DFT results

HSE06 run on ScCu5 (P6/mmm, No. 191), zinc replacing copper (6-fold site), substituted fraction x = 1/30 finished: substitution energy = -0.2 eV
r²SCAN run on Al5S8 (F-43m), P substituting for S (3-fold site), 1 in 32 finished: unit-cell parameter a = 9.995 angstrom, average distance from the dopant site to its 3 nearest neighbors = 2.186 angstrom, lattice volume change on a per-atom basis = 3.318 %
PBEsol run on NbW3CN3 (P-6m2, No. 187), tantalum replacing tungsten, substituted fraction x = 1/9 finished: DOS within ~0.4 eV of E_F = 0.319 states/eV per atom
SG4 run on ZnSnGeO5 (C2/c, No. 15) (remark: doubtful) finished: hole effective mass m_h* harmonically averaged over directions = 1.564 m₀
PBEsol run on Ta3W2Fe (P4/mmm, No. 123), neutral vacant tungsten site, supercell of 24 atoms finished: DOS within ~0.4 eV of E_F = 0.762 states/eV per atom, near-E_F spin polarization = 9.73 %, net spin magnetisation per cell = 2.345 μB, highest spin magnetic moment among all atomic sites = 1.013 μB
r²SCAN run on Ca5Ga (P4/mmm), (110) surface, 5.3 Å film finished: surface formation energy = 0.5 J/m²
PET-OMat-S (machine-learned potential) run on Nb4WSi3 (I4/mcm, No. 140) finished: incompressibility = 197 GPa
MACE-MPA-0 (machine-learned potential) run on Ca2Ti2SnO8 (C2/m), (110) surface, 10.5 Å film finished: surface formation energy = 0.8 J/m²
PBEsol run on Ge2STe (R3m, No. 160), (11-20) face, film thickness 8.0 Å finished: surface formation energy = 0.3 J/m²
r²SCAN run on anti-K2NiF4-type Ca4Bi2O, antimony replacing bismuth, substituted fraction x = 1/10 finished: unit-cell parameter a = 4.728 angstrom, unit-cell edge length c = 16.52 angstrom, average distance from the dopant site to its 9 nearest neighbors = 3.293 angstrom, lattice volume change on a per-atom basis = -0.255 %
PBEsol run on Fe7PtNi6 (P4/mmm, No. 123), cobalt replacing nickel (site 2 of 3), x_Co = 16.7% finished: DOS within ~0.4 eV of E_F = 0.922 states/eV per atom, near-E_F spin polarization = -33.27 %, net spin magnetisation per cell = 23.18 μB, highest spin magnetic moment among all atomic sites = 2.662 μB
r²SCAN run on TiTe (Pnma), Br substituting for Te, 1 in 16 finished: unit-cell parameter a = 6.831 angstrom, b = 3.763 angstrom, unit-cell edge length c = 6.684 angstrom, average distance from the dopant site to its 6 nearest neighbors = 2.847 angstrom, lattice volume change on a per-atom basis = -0.418 %
MS0 run on Hf2ZrTiO8 (P-42m, No. 111), neutral fluorine at an interstitial site, 24-atom cell, μ_i = μ_i(pure element) (remark: doubtful: it includes the strain energy of another functional's geometry) finished: formation energy = 0.8 eV
HSE06 run on LaIrGe, (001) film, about 10 Å thick (on the ordered crystal's own axes), with Y for the outermost La finished: theoretical band gap E_g = 0.0 eV
LAK run on Mg2GeO4 (Pbam), (010) surface, 9.0 Å film finished: theoretical E_g^dir = 4.080 eV; vs measured: Mg2GeO4 (spinel, Fd-3m): optical gap = 5.1 eV (film, spectroscopic ellipsometry)
LDA run on MgBi4O8 (P-1, No. 2) finished: theoretical largest gap near E_F = 0.735 eV, theoretical energy gap between occupied and unoccupied states = 0.735 eV
HSE06 run on ScCo6Ge4Si2 (P6/mmm, No. 191), (10-11) face, film thickness 7.4 Å (remark: doubtful: it includes the strain energy of another functional's geometry) finished: surface formation energy = 2.1 J/m²
r²SCAN run on hexagonal diamond Si (P6_3/mmc, No. 194), vanadium at a substitutional site, substituted fraction x = 1/36 (remark: doubtful: the moment doesn't fit the electron count, so bands are partly filled on this k-mesh) finished: net spin magnetisation per cell = 1.149 μB, highest spin magnetic moment among all atomic sites = 1.346 μB
PET-MAD-S 1.6 (machine-learned potential) run on Al4TeS3Se2 (Cm, No. 8) finished: G_VRH = 18.49 GPa, E_Hill = 46.05 GPa, Γ-point frequency of the computational cell's topmost phonon branch = 481.9 1/cm, mixing energy relative to Al2S2Se and Al2Te2Se in the I41md structure = 9.972 meV per atom, Poisson's ratio (Hill) = 0.245, isotropic aggregate V_P = 4.258 km/s
r²SCAN+rVV10 run on Sr2Ni4SnSb3 (P-4m2), neutral Ni-on-Sb antisite (4-fold site), 30-atom cell, from the pure elements finished: formation energy = 1.7 eV
HSE06 run on Mg2ZnN2 (C2/m), neutral Mg-on-Zn antisite, 40-atom cell, from the pure elements (remark: doubtful: it includes the strain energy of another functional's geometry) finished: formation energy = -0.8 eV
PET-MAD-S 1.6 (machine-learned potential) run on NbW2MoTe8 (Pmm2, No. 25), iodine replacing tellurium (next to 1 Nb and 2 W), substituted fraction x = 1/16 (remark: doubtful: it includes the strain energy of another functional's geometry) finished: substitution energy = 0.1 eV
r²SCAN run on Sr2ScO3F (P4/nmm, No. 129) finished: formation energy = -3.6 eV/atom
MS-B86bl run on FrRb3Se2 (P-4m2) finished: theoretical largest gap near E_F = 2.159 eV, theoretical energy gap between occupied and unoccupied states = 2.159 eV